Calculated properties

## amorphous Si3N4 with 4.3 NH2 and 4.3 NH per nm², reaction [C4H10O3Si]H* + HfCl4 → [C4H10O3Si]HfCl3* + HCl at a full inhibitor layer of butyltrihydroxysilane (bound by Si(nBu)(OH)3 + NH2* → SiC4H11O3* + NH3; 3.4 per nm²), less one molecule per cell,, 1.16 nm² cell, gas at 10 Pa
transition-state theory on optB88-vdW//r²SCAN+rVV10 results
remark: not checked against measurements; its edge-sharing tetrahedra may be unusually reactive; no saddle was found; one patch of a glass that a learned potential made; the products lie above the transition state; the reference layer relaxed to a lower form; the slab has a lower form; with estimated vibrations
decadic logarithm of the reaction probability per incident molecule at 250 °C: 0.0

## reaction MoOCl₃(g) + Si₂H₆(g) → MoO(SiH₃)Cl₂(g) + SiH₃Cl(g)
transition-state theory with Eckart tunneling on ωB97M-V//ωB97X-D3(BJ) results
remark: not checked against measurements
log10 P_rxn (per collision, T = 100 °C, high-pressure limit): -18.1
log10 P_rxn (per collision, T = 200 °C, high-pressure limit): -15.6
log10 P_rxn (per collision, T = 300 °C, high-pressure limit): -13.9
log10 P_rxn (per collision, T = 400 °C, high-pressure limit): -12.7

## amorphous Al2O3 with 7.2 OH per nm², reaction O-H* + Ru(EtCp)2 → O-Ru(EtCp)* + EtCpH (Ru(EtCp)2 = bis(ethylcyclopentadienyl)ruthenium) at a full inhibitor layer of ethanol (bound by EtOH + OH* → C2H5O* + H2O; 5.4 per nm²), less one molecule per cell,, 1.11 nm² cell, gas at 10 Pa
transition-state theory on HSE06-D3(BJ)//r²SCAN+rVV10 results
remark: not checked against measurements; no saddle was found; one patch of a glass that a learned potential made; the products lie above the transition state; the slab has a lower form; with estimated vibrations
decadic logarithm of the reaction probability per incident molecule at 250 °C: -24.2

## pristine (100) surface of TiN, reaction Ru(dmbd)(CO)3 → Ru(dmbd)(CO)2* + CO* (Ru(dmbd)(CO)3 = tricarbonyl(2,3-dimethylbutadiene)ruthenium) at a full inhibitor layer of acetylacetone (enol) (bound by Hacac → C5H7O2* + ½ H2; 3.4 per nm²), 1.78 nm² cell, gas at 10 Pa
transition-state theory on r²SCAN+rVV10 results
remark: not checked against measurements; from a constrained structure, not a true saddle; with estimated vibrations
decadic logarithm of the reaction probability per incident molecule at 250 °C: -37.8

## gas-phase abstraction Cu(iPr-amd) + CH3 → Cu(CH3CH(CH3)NC(CH2)NCH(CH3)CH3) + CH4, iPr-amd: N,N'-diisopropylacetamidinate
transition-state theory with Eckart tunneling on ωB97M-V//ωB97X-D3(BJ) results
remark: not checked against measurements
log10 P_rxn (per collision, T = 100 °C, high-pressure limit): -9.4
log10 P_rxn (per collision, T = 200 °C, high-pressure limit): -8.6
log10 P_rxn (per collision, T = 300 °C, high-pressure limit): -8.0
log10 P_rxn (per collision, T = 400 °C, high-pressure limit): -7.5

## gas-phase reaction MoCl5 + HOSiH2OSiH2OH → Mo(OSiH2OSiH2OH)Cl4 + HCl, path: proton relay through the neighboring OH; second reactant: a molecular model of a pair of neighbouring silanols; surface modeled: silica
transition-state theory with Eckart tunneling on ωB97M-V//ωB97X-D3(BJ) results
remark: not checked against measurements; the direct proton transfer may be lower; overstated, as the saddle lies below the reactants
log10 P_rxn (per collision, T = 100 °C, high-pressure limit): -5.7
log10 P_rxn (per collision, T = 200 °C, high-pressure limit): -6.1
log10 P_rxn (per collision, T = 300 °C, high-pressure limit): -6.4
log10 P_rxn (per collision, T = 400 °C, high-pressure limit): -6.6

## clean Ru(0001) surface, reaction CoCp(CO)2 → Co(C5H5)(CO)* + CO* (CoCp(CO)2 = dicarbonyl(cyclopentadienyl)cobalt), 1.01 nm² cell, gas at 10 Pa
transition-state theory on r²SCAN+rVV10 results
remark: this method missed its lab check on sticking probabilities; an upper limit; no saddle was found
decadic logarithm of the reaction probability per incident molecule at 250 °C: 0.0

## gas-phase proton-transfer reaction AlH(CH₃)₂ + HCOOH → Al(HCOO)(CH₃)₂ + H₂
transition-state theory with Eckart tunneling on ωB97M-V//ωB97X-D3(BJ) results
remark: this method missed its lab check on rates; in ωB97M-V at 300 °C it's limited by collisions, so only an upper bound; part of the path wasn't followed, so the barrier may be higher; overstated, as the saddle lies below the reactants
log10 P_rxn (per collision, T = 100 °C, high-pressure limit): 0.0
log10 P_rxn (per collision, T = 200 °C, high-pressure limit): 0.0
log10 P_rxn (per collision, T = 300 °C, high-pressure limit): 0.0
log10 P_rxn (per collision, T = 400 °C, high-pressure limit): 0.0

## clean W(110) surface, reaction Mo(CO)6 → Mo(CO)5* + CO* at a full inhibitor layer of benzotriazole (bound by benzotriazole → C6H5N3*; 2.0 per nm²), less one molecule per cell,, 1.48 nm² cell, gas at 10 Pa
transition-state theory on rev-vdW-DF2//r²SCAN+rVV10 results
remark: not checked against measurements; an upper limit; with estimated vibrations
decadic logarithm of the reaction probability per incident molecule at 250 °C: 0.0

## gas-phase ligand-exchange reaction MoF₅ + SiH₂Cl₂ → MoClF₄ + SiH₂ClF
transition-state theory with Eckart tunneling on ωB97M-V//ωB97X-D3(BJ) results
remark: not checked against measurements
log10 P_rxn (per collision, T = 100 °C, high-pressure limit): -7.7
log10 P_rxn (per collision, T = 200 °C, high-pressure limit): -7.3
log10 P_rxn (per collision, T = 300 °C, high-pressure limit): -7.0
log10 P_rxn (per collision, T = 400 °C, high-pressure limit): -6.8

## gas-phase silylation Ru(CH3)Cp(CO)2 + SiH4 → Ru(SiH3)(CH3)(CO)2 + CpH
transition-state theory with Eckart tunneling on ωB97M-V//ωB97X-D3(BJ) results
remark: not checked against measurements; part of the path wasn't followed, so the barrier may be higher
log10 P_rxn (per collision, T = 100 °C, high-pressure limit): -26.5
log10 P_rxn (per collision, T = 200 °C, high-pressure limit): -21.7
log10 P_rxn (per collision, T = 300 °C, high-pressure limit): -18.5
log10 P_rxn (per collision, T = 400 °C, high-pressure limit): -16.2

## gas-phase reaction MoCl5 + Si(OCH3)(OSiH3)3 → Mo(OSi(OSiH3)3)Cl4 + CH3Cl, second reactant: a molecular model of a methoxy group; surface modeled: silica
transition-state theory with Eckart tunneling on ωB97M-V//ωB97X-D3(BJ) results
remark: not checked against measurements
log10 P_rxn (per collision, T = 100 °C, high-pressure limit): -28.6
log10 P_rxn (per collision, T = 200 °C, high-pressure limit): -24.2
log10 P_rxn (per collision, T = 300 °C, high-pressure limit): -21.2
log10 P_rxn (per collision, T = 400 °C, high-pressure limit): -19.1

## gas-phase silylation Nb((CH3)3CN)(N(CH3)2)3 + SiH4 → Nb((CH3)3CN)(N(CH3)2)2(SiH3) + HN(CH3)2
transition-state theory with Eckart tunneling on ωB97M-V//ωB97X-D3(BJ) results
remark: not checked against measurements
log10 P_rxn (per collision, T = 100 °C, high-pressure limit): -19.7
log10 P_rxn (per collision, T = 200 °C, high-pressure limit): -16.2
log10 P_rxn (per collision, T = 300 °C, high-pressure limit): -13.9
log10 P_rxn (per collision, T = 400 °C, high-pressure limit): -12.2

## the gas-phase reaction Si(CH3)3(N(CH3)2) + Si(NH2)(OSiH3)3 → Si(CH3)3(NH2) + Si(OSiH3)3(N(CH3)2), second reactant: a molecular model of an amino group on oxide; surface modeled: silicon oxynitride
transition-state theory with Eckart tunneling on ωB97M-V//ωB97X-D3(BJ) results
remark: not checked against measurements; part of the path wasn't followed, so the barrier may be higher
log10 P_rxn (per collision, T = 100 °C, high-pressure limit): -22.1
log10 P_rxn (per collision, T = 200 °C, high-pressure limit): -19.6
log10 P_rxn (per collision, T = 300 °C, high-pressure limit): -17.9
log10 P_rxn (per collision, T = 400 °C, high-pressure limit): -16.7

## gas-phase abstraction Pt(CH3)2(cod) + CH3 → Pt(cyclo[CH2CH2CHCHCH2CHCHCH])(CH3)2 + CH4, cod: 1,5-cyclooctadiene
transition-state theory with Eckart tunneling on ωB97M-V//ωB97X-D3(BJ) results
remark: not checked against measurements
log10 P_rxn (per collision, T = 100 °C, high-pressure limit): -8.0
log10 P_rxn (per collision, T = 200 °C, high-pressure limit): -7.3
log10 P_rxn (per collision, T = 300 °C, high-pressure limit): -6.7
log10 P_rxn (per collision, T = 400 °C, high-pressure limit): -6.3

## gas-phase reaction MoO2Br2 + cyclo[CH2SiH2CH2SiH2] → MoO2(CH2SiH2CH2SiH2Br)Br, second reactant: a molecular model of a carbosilane ring of two Si; surface modeled: a low-k organosilicate
transition-state theory with Eckart tunneling on ωB97M-V//ωB97X-D3(BJ) results
remark: not checked against measurements
log10 P_rxn (per collision, T = 100 °C, high-pressure limit): -23.0
log10 P_rxn (per collision, T = 200 °C, high-pressure limit): -19.4
log10 P_rxn (per collision, T = 300 °C, high-pressure limit): -17.1
log10 P_rxn (per collision, T = 400 °C, high-pressure limit): -15.4

## a-Ta₂O₅ with an OH site density of 4.7 sites/nm², reaction O-H* + Hf(NMe2)4 → O-Hf(NMe2)3* + HNMe2 (Hf(NMe2)4 = tetrakis(dimethylamido)hafnium), 1.27 nm² cell, gas at 10 Pa
transition-state theory on optB88-vdW//r²SCAN+rVV10 results
remark: r2SCAN+rVV10 missed its lab check on sticking probabilities; an upper limit; no saddle was found; one patch of a glass that a learned potential made; the slab has a lower form; with estimated vibrations
decadic logarithm of the reaction probability per incident molecule at 250 °C: 0.0

## gas-phase abstraction Ru(cymene)(chd) + H → Ru(cyclo[C(CH(CH3)2)CHCHC(CH2)CHCH])(chd) + H2, chd: 1,3-cyclohexadiene, cymene: p-cymene
transition-state theory with Eckart tunneling on ωB97M-V//ωB97X-D3(BJ) results
remark: not checked against measurements
log10 P_rxn (per collision, T = 100 °C, high-pressure limit): -5.9
log10 P_rxn (per collision, T = 200 °C, high-pressure limit): -5.3
log10 P_rxn (per collision, T = 300 °C, high-pressure limit): -4.8
log10 P_rxn (per collision, T = 400 °C, high-pressure limit): -4.5

## gas-phase reaction SiCl3(CH2CH2CH3) + cyclo[NHSiH2NHSiH2] → SiCl2(CH2CH2CH3)(NHSiH2NHSiH2Cl), second reactant: a molecular model of a silazane ring of two Si; surface modeled: silicon nitride
transition-state theory with Eckart tunneling on ωB97M-V//ωB97X-D3(BJ) results
remark: not checked against measurements; a structure keeps a stray imaginary mode; part of the path wasn't followed, so the barrier may be higher
log10 P_rxn (per collision, T = 100 °C, high-pressure limit): -10.9
log10 P_rxn (per collision, T = 200 °C, high-pressure limit): -10.1
log10 P_rxn (per collision, T = 300 °C, high-pressure limit): -9.5
log10 P_rxn (per collision, T = 400 °C, high-pressure limit): -9.0

## gas-phase proton-transfer reaction RuOF₄ + N₂H₄ → RuO(NH₂NH)F₃ + HF
transition-state theory with Eckart tunneling on ωB97M-V//ωB97X-D3(BJ) results
remark: this method missed its lab check on rates; in ωB97M-V at 300 °C it's limited by collisions, so only an upper bound; overstated, as the saddle lies below the reactants
log10 P_rxn (per collision, T = 100 °C, high-pressure limit): 0.0
log10 P_rxn (per collision, T = 200 °C, high-pressure limit): 0.0
log10 P_rxn (per collision, T = 300 °C, high-pressure limit): -0.1
log10 P_rxn (per collision, T = 400 °C, high-pressure limit): -0.3

## gas-phase addition reaction of RuOF₄ with H₂ giving RuH(OH)F₄
transition-state theory with Eckart tunneling on ωB97M-V//ωB97X-D3(BJ) results
remark: not checked against measurements; spin-contaminated; needs a change of spin, so may be far slower; may be far slower at low pressure; a path in another spin may be far faster
log10 of the per-collision reaction probability for the singlet pathway at 100 °C in the high-pressure limit: -31.9
log10 of the per-collision reaction probability for the singlet pathway at 200 °C in the high-pressure limit: -26.2
log10 of the per-collision reaction probability for the singlet pathway at 300 °C in the high-pressure limit: -22.3
log10 of the per-collision reaction probability for the singlet pathway at 400 °C in the high-pressure limit: -19.4

## Pt(CH₃)₂(CO)₂ + H₂ → PtH₂(CH₃)₂(CO)₂ (gas phase, oxidative addition)
transition-state theory with Eckart tunneling on ωB97M-V//ωB97X-D3(BJ) results
remark: this method missed its lab check on rates; may be far slower at low pressure
log10 P_rxn (per collision, T = 100 °C, high-pressure limit): -19.1
log10 P_rxn (per collision, T = 200 °C, high-pressure limit): -15.8
log10 P_rxn (per collision, T = 300 °C, high-pressure limit): -13.7
log10 P_rxn (per collision, T = 400 °C, high-pressure limit): -12.2

## the gas-phase silylation AlF3 + Si2H6 → Al(SiH3)F2 + SiH3F
transition-state theory with Eckart tunneling on ωB97M-V//ωB97X-D3(BJ) results
remark: not checked against measurements
log10 P_rxn (per collision, T = 100 °C, high-pressure limit): -14.9
log10 P_rxn (per collision, T = 200 °C, high-pressure limit): -12.7
log10 P_rxn (per collision, T = 300 °C, high-pressure limit): -11.3
log10 P_rxn (per collision, T = 400 °C, high-pressure limit): -10.2

## the gas-phase silylation SnCl4 + Si2H6 → Sn(SiH3)Cl3 + SiH3Cl
transition-state theory with Eckart tunneling on ωB97M-V//ωB97X-D3(BJ) results
remark: not checked against measurements
log10 P_rxn (per collision, T = 100 °C, high-pressure limit): -28.6
log10 P_rxn (per collision, T = 200 °C, high-pressure limit): -23.6
log10 P_rxn (per collision, T = 300 °C, high-pressure limit): -20.3
log10 P_rxn (per collision, T = 400 °C, high-pressure limit): -17.9